Calculated properties

Formula; Symmetry; System; Functional; Remark; Result
tetragonal MgZr2Ti; P4/mmm; -; r2SCAN meta-GGA; -; ρλ figure of merit for c-axis transport 19.62 10⁻¹⁶ Ω m²
body-centered cubic V; -; uniaxial strain ∥ [111]: +1.5%; TASK; -; ρλ figure of merit for c-axis transport 3.411 10⁻¹⁶ Ω m²
trigonal SrLaIr; P3m1; -; DFT (PBEsol); -; "ρλ figure of merit for c-axis transport 36.30 10⁻¹⁶ Ω m²; Poisson's ratio νH in the Hill approximation 0.329; speed of sound (longitudinal, polycrystalline) 2.424 km/s; transverse acoustic velocity vT in polycrystalline form 1.223 km/s; Debye temperature (elastic) 125.6 K"
tetragonal PtAl4Sn; P4/mmm; in the unit cell of PtAl4Ge; DFT (PBEsol); -; ρλ figure of merit for c-axis transport 22.08 10⁻¹⁶ Ω m²
tetragonal RuAgZn2; P4/mmm; in the unit cell of RuCuZn2; DFT (PBEsol); -; ρλ figure of merit for c-axis transport 16.91 10⁻¹⁶ Ω m²
tetragonal Ta3Pd2Zn; P4mm; -; DFT (PBEsol); -; ρλ figure of merit for c-axis transport 25.08 10⁻¹⁶ Ω m²
tetragonal ordered Mg0.5Zn0.5Ti; P4mm; -; r2SCAN meta-GGA; doubtful: two programs disagree under PBEsol; ρλ figure of merit for c-axis transport 12.01 10⁻¹⁶ Ω m²
rhombohedral Ba2AuCu2; R-3m; in the unit cell of Ba2RhCu2; r2SCAN meta-GGA; -; ρλ figure of merit for c-axis transport 34.72 10⁻¹⁶ Ω m²
rhombohedral Cu5Si; R32; -; DFT (PBEsol); -; ρλ figure of merit for c-axis transport 10.83 10⁻¹⁶ Ω m²
rhombohedral Zr2CO; R3m; in the unit cell of Ti2CO; r2SCAN meta-GGA; -; ρλ figure of merit for c-axis transport 33.63 10⁻¹⁶ Ω m²
tetragonal TiPd2Cu; I4/mmm; -; r2SCAN meta-GGA; -; ρλ figure of merit for c-axis transport 9.085 10⁻¹⁶ Ω m²
YPdRhGe2; I-4m2; -; r2SCAN meta-GGA; -; ρλ figure of merit for c-axis transport 13.67 10⁻¹⁶ Ω m²
hexagonal ScAg5; P-62m; -; r2SCAN meta-GGA; -; ρλ figure of merit for c-axis transport 10.36 10⁻¹⁶ Ω m²
trigonal TaTi2C2N; P3m1; -; r2SCAN meta-GGA; -; ρλ figure of merit for c-axis transport 15.17 10⁻¹⁶ Ω m²
rhombohedral RuCuAl2; R3m; in the unit cell of AgCuAl2; r2SCAN meta-GGA; -; ρλ figure of merit for c-axis transport 8.871 10⁻¹⁶ Ω m²
tetragonal LaPtP; I4_1md; -; DFT (PBEsol); doubtful: two programs disagree under PBEsol; ρλ figure of merit for c-axis transport 59.26 10⁻¹⁶ Ω m²